Calculated properties

We ran DD-RSH-CAM on Ga on W's site in 2H-WSe2 (P63/mmc) and found that its distance between Ga and its nearest neighbor Se in the 0 charge state is 2.55 Å, its Ga dopant offset from the lattice site at q = 0 is 0.08 Å, its distance between Ga and its nearest neighbor Se in the -2 charge state is 2.52 Å and its Ga dopant offset from the lattice site at q = -2 is 0.08 Å.